Simulation summary

* tetragonal Ta-W compound TaW6 (I4/mmm, #139): PET-OMAD-S (machine-learned potential) lowest optical-branch frequency at the BZ center (negative for an imaginary mode) 74.98 cm-1
* Sr3Al2SnO9 (P-3m1): MS-B86bl formation energy per atom -2.4 eV per atom
* (110) orthorhombic Ti3NSe surface (Cmcm, #63), 6.1 Å thick layer: hybrid DFT (HSE06) density of electronic states g(E) within roughly 0.2 eV on either side of the Fermi level 0.335 states/eV per atom
* (010) monoclinic cesium strontium zinc selenide Cs2SrZn2Se4 surface (C2/m, #12), 6.3 Å thick layer: MS0 electron affinity (EA) 2.4 eV
* platinum palladium telluride Pt2PdTe6, (11-20) surface slab, approximately 10 Å in thickness, {10-10}-oriented with respect to the parent hexagonal axes: DFT (PBEsol) (remark: doubtful) density of electronic states g(E) within roughly 0.2 eV on either side of the Fermi level 0.363 states/eV per atom
* (110) orthorhombic gallium orthovanadate surface (Cmcm, #63), 13.8 Å thick layer: SOGGA computed energy gap 0.5 eV
* AlIn2As3 (Cmc21): hybrid DFT (HSE06) Al–neighbour distance averaged over the 4 closest atoms 2.463 Å
* fluorite calcium difluoride, substitutional Ni on the Ca site, 1-in-8 replacement: r²SCAN+rVV10 (remark: doubtful: the run may have ended in a false, metastable or unconverged electronic or spin state) computed largest gap near E_F 3.654 eV, computed E_gap (HOMO-LUMO) 0.000 eV [experimental value: undoped CaF2 (Fm-3m): band gap = 12.5 eV]
* (010) monoclinic ordered Pb2CdS1.5Se1.5 surface (C2/m, #12), 12.4 Å thick layer: MS1 electron affinity (EA) 3.4 eV
* CaAg2Zn2 (I4/mmm): DFT (PBEsol) density of electronic states g(E) within roughly 0.2 eV on either side of the Fermi level 0.439 states/eV per atom
* monoclinic magnesium niobium oxide Mg3Nb2O8 (C2/m, #12), substitutional Cl on the O site (next to 1 Nb), 1-in-16 replacement: DFT (PBEsol) computed largest gap near E_F 3.598 eV, computed E_gap (HOMO-LUMO) 0.049 eV
* monoclinic disilver carbonate, substitutional Lu on the Ag site, dopant: Lu, 12.5%: hybrid DFT (HSE06) computed largest gap near E_F 1.404 eV, computed E_gap (HOMO-LUMO) 1.404 eV [experimental value: undoped Ag2CO3 (monoclinic, P21/m): band gap = 2.5 eV]
* (11-20) rhombohedral ordered Ca2NCl0.5I0.5 surface (R-3m, #166), 9.2 Å thick layer: DFT (r2SCAN) surface energy σ 0.8 J/m²
* orthorhombic titanium tungsten boride TiWB2 (Pmc2_1, #26): PET-OMAD-S (machine-learned potential) average volume per atom 10 A^3/atom
* orthorhombic potassium thallium chloride K2TlCl3 (Immm, #71): rVV10+SOC computed minimum direct band gap 3.351 eV
* (11-20) rhombohedral potassium zinc phosphide KZn4P3 surface (R-3m, #166), 8.0 Å thick layer: r²SCAN+rVV10 electron affinity (EA) 3.1 eV
* cubic cesium potassium rhodium fluoride Cs2KRhF6 (Fm-3m, #225): hybrid DFT (HSE06) computed energy gap 4.7 eV
* tetragonal SrCu2SiS4 (I-42m, #121), substitutional In on the Si site, 1-in-4 replacement: DFT (r2SCAN) maximum local spin moment 0.066 μ_B
* rhombohedral CaPS3 (R-3, #148), 2D form, 3L: HISS ionization potential (IP) 7.9 eV
* monoclinic Co-Pt-Cu compound Co3Pt2Cu7 (P2/m, #10): hybrid DFT (HSE06) computed energy gap 0.0 eV
* Hf4GeSi (P4/mcc): PET-OMat-S (machine-learned potential) average volume per atom 19 A^3/atom
* TlAsTe2 (R3m), (11-20) surface, 6.2 Å film: DFT (r2SCAN) computed energy gap 0.8 eV [experimental value: bulk TlAsTe2 (amorphous): optical gap = 0.62 eV (300 K)]
* triclinic hafnium vanadium telluride Hf2VTe6 (P-1, #2): rVV10 density of electronic states g(E) within roughly 0.4 eV on either side of the Fermi level 0.515 states/eV per atom, spin polarization around the Fermi energy 52.70 %, maximum local spin moment 1.642 μ_B
* trigonal Ga3AlN3P (P3m1, #156), neutral Ga vacancy defect (site 4 of 6), supercell size: 48 atoms: DFT (PBEsol) density of electronic states g(E) within roughly 0.4 eV on either side of the Fermi level 0.169 states/eV per atom